DFT results

Compound & Space group & Case & Method & Remark & Result \\
\hline
amorphous Ga-Zn-O with Ga:Zn = 1:5 & - & O atom (bonded to 1 Ga and 3 Zn; 2.68 Å from the defect) at interstitial H (charge -1; as a hydroxyl; nearest metals Ga at 2.4 Å, Zn at 2.6 Å, Zn at 2.7 Å, Zn at 2.8 Å and Zn at 2.8 Å) & r2SCAN & such values missed their lab check; a learned potential made the glass; metals trap two of the electrons, and in HSE06 such forms are almost never as stable as charge +1; includes a lasting rearrangement of the glass & nuclear quadrupole coupling constant C_Q of ¹⁷O 1.51 MHz; EFG tensor asymmetry 0.43 \\
ordered Hf0.5Zr0.5O2 & Pc & oxygen-site carbon next to zirconium-site yttrium, polar orthorhombic phase, Hf and Zr in alternate (001) planes, charge 0, spin 1/2, on the O site with 2 Hf and 1 Zr at a mean 2.11 Å, about C1 symmetry, nucleus: Hf with 6 O at 2.05 to 2.24 Å and 1 C at 2.17 Å, 2.17 Å from the atom with the most spin & r²SCAN on HSE06 geometries & this charge is never the stable one & ∫(ρ↑ − ρ↓) dV over the atom's Voronoi cell -0.009 electrons \\
an O vacancy with added H near the interface of amorphous HfO2 on amorphous SiO2 & - & 2.0 Å into the amorphous HfO2 from interface 1 & HSE06 & one site in one model; the defect moves or rebonds away from this site; a lower structure may be missing; the passivant doesn't stay bonded at the defect; a nearby site is lower; a lower state of another sort isn't counted; includes a wider rearrangement of the stack; not checked against measurements & EB, positive when bound, relative to interstitial H 3.8 Å deep in amorphous HfO2, EF = E_VBM of amorphous HfO2 -1.21 eV \\
amorphous In-Zn-O with In:Zn = 1:5 & - & O atom (bonded to 1 In and 3 Zn; 2.53 Å from the defect) at an O vacancy (charge +2; the missing O was bonded to 1 In and 3 Zn; nearest metals Zn at 1.7 Å, Zn at 1.9 Å, Zn at 2.5 Å, In at 2.7 Å and Zn at 3.3 Å) & LAK on r²SCAN geometries & such values missed their lab check; a learned potential made the glass; includes a lasting rearrangement of the glass & nuclear quadrupole coupling constant C_Q of ¹⁷O 3.13 MHz \\
interstitial H in amorphous Ga2O3 & - & 180-atom sample no. 5 & HSE06 (relaxed in HSE06) + transition-state theory with r²SCAN prefactors & a learned potential made the glass; the activation energy is too high, to judge by measurements & base-10 logarithm of the defect diffusivity in cm²/s at 100 °C, Fermi energy at the conduction band edge, with trapping at charge -1 -24.4; base-10 logarithm of the defect diffusivity in cm²/s at 200 °C, Fermi energy at the conduction band edge, with trapping at charge -1 -19.4; base-10 logarithm of the defect diffusivity in cm²/s at 300 °C, Fermi energy at the conduction band edge, with trapping at charge -1 -16.1; base-10 logarithm of the defect diffusivity in cm²/s at 400 °C, Fermi energy at the conduction band edge, with trapping at charge -1 -13.8 \\
supported Mg cluster of 6 atoms on α-SiO2(101) (cristobalite) with 4.9 single SiOH/nm² & - & lowest heaped or upright form & r²SCAN+rVV10 & may include a change of the surface itself & r_min(Mg-Mg) within the cluster 2.91 angstrom; shortest interatomic distance to O in the surface 2.15 angstrom; net Bader charge of the cluster 0.64 e; total Hirshfeld spin moment of the cluster 0.0 Bohr magnetons; cluster/support interaction energy with the isolated cluster kept at its adsorbed geometry (positive for attraction) 1.62 eV \\
sapphire (aluminum oxide) & - & aluminum-site ruthenium, charge -2, spin 1/2, about C1 symmetry & HSE06 & this charge is never the stable one & total aluminum spin population 0.00 electrons; total oxygen spin population 0.18 electrons; total ruthenium spin population 0.81 electrons \\
bare TiO2(101) in the anatase structure & - & reaction Zr(NMe2)4 → Zr(NMe2)3* + NMe2* (dissociative adsorption), 1.16 nm² cell & RPBE//r²SCAN+rVV10 & r2SCAN+rVV10 missed its lab check on barriers; a higher saddle may lie on the way; crowded by its periodic images; the saddle covers only a later part of the step; the saddle covers only part of the step & reverse activation barrier Ea,r 0.03 eV \\
a free-standing (001) film of 6 cation layers cut from α-PbO2-type (Pbcn) GeO2 & - & indexed on a 4.3 × 5.3 × 4.8 Å cell, 2×1 cell, with 2 H2O taken up on each face per 46 Å² cell & r²SCAN+rVV10 & not checked against measurements & average Bader charge on the cations of cation plane 1, counting inwards from the surface (mean of the two sides) 2.52 e; average Bader charge on the cations of cation plane 2, counting inwards from the surface (mean of the two sides) 2.58 e; average Bader charge on the cations of cation plane 3, counting inwards from the surface (mean of the two sides) 2.58 e \\
bare amorphous InGaZnO4 & - & one impact of a neutral 25 eV Ar atom, incident along the normal, aimed at a point 0.1 Å from the middle of the widest gap between the top atoms, on a line that passes 1.13 Å from O 1.8 Å below the top and 1.83 Å from Zn 2.4 Å below the top, slab at 0 K, depths below the host's highest atom, negative above it & r²SCAN molecular dynamics & the total energy wasn't well conserved; one trajectory, not a mean; a learned potential made the glass & substrate kinetic energy Ek at 1.2 fs 0.00 eV; substrate kinetic energy Ek at 7.1 fs 0.00 eV; substrate kinetic energy Ek at 13.1 fs 0.05 eV; substrate kinetic energy Ek at 19.4 fs 1.15 eV; substrate kinetic energy Ek at 26.6 fs 5.38 eV; substrate kinetic energy Ek at 34.2 fs 7.22 eV \\
F interstitial in a stack of monoclinic HfO2(010) between two TiN(001) electrodes with 7.5 more O per nm² & - & 2.4 Å inside the electrode from interface 1, 9.4×10¹³ per cm² & r2SCAN & one site in one model; the defect moves or rebonds away from this site & F–Ti bond length, the shortest bond of the F atom 2.230 angstrom; charge state of the F atom by Bader charge partitioning -0.88 e \\
4H-silicon carbide & - & silicon-site boron next to silicon-site magnesium, 4H polytype, charge 0, spin 3/2, on the quasi-cubic site of Si and the quasi-cubic site of Si, about C1 symmetry, nucleus: B with 4 C at 1.67 to 1.77 Å, part of the defect, 1.67 Å from the atom with the most spin & DD-PBE0 on HSE06 geometries & the ground state is unsure; the sign means little, as η is near 1 & nuclear quadrupole coupling constant of ¹¹B 0.40 MHz \\
3.0×10²¹ cm⁻³ Mn-doped SiC (polytype 4H, P63mc, Si-site dopant fraction 6.25%) & - & periodic array of neutral dopants, site beside 4 C (quasi-cubic), at the undoped r2SCAN lattice, site symmetry 3m, no spin-orbit coupling & HSE06 on r²SCAN geometries & not checked against measurements; another form is close in energy, and other methods may prefer it & calculated centroid of the lowest majority-spin Mn-d-derived gap state relative to E_VBM 1.14 eV; calculated bottom of the lowest majority-spin Mn d level in the gap (above the valence band edge) 0.87 eV; calculated top of the lowest Mn d in-gap level, majority spin, above the VBM 1.66 eV; occupation of the lowest Mn d gap level in the majority-spin channel 85 %; share on Mn of the lowest majority-spin Mn d level in the gap 47 % \\
clean (111) surface of iridium & - & band of the rock of CH3 bonded to Ir (2 modes per cell) at the reacting site after the step Pt(MeCp)Me3 → Pt(MeCp)Me2* + Me*, 1.0 nm² cell & PBEsol & not checked against measurements; other bonds also changed, which the equation doesn't show; the product may have lower forms & absolute IR intensity A per cell (E-field perpendicular to the surface) 0.2 km/mol \\
interstitial In in amorphous HfO2 & - & charge +2, mean over cells' lowest sites & r2SCAN & this method missed its lab check; a learned potential made the glass; charge or spin leaves the guest in some cells & separation of the indium atom from its closest neighbor 2.13 angstrom \\
substitutionally Si-doped Σ5 (310)[001] symmetric tilt GB in fcc Cu & - & one Si atom per 0.20 nm² of boundary, pulled along its normal at 0 K with the lateral lattice held, 40-site bicrystal 3.6 Å across at its narrowest with boundaries 12 Å apart, strain counted from the clean bicrystal's length & r2SCAN & - & most-stretched Cu–Cu bond length at 0% strain 2.91 angstrom; largest inscribed sphere radius at 0% strain, with atoms treated as points 2.0 angstrom \\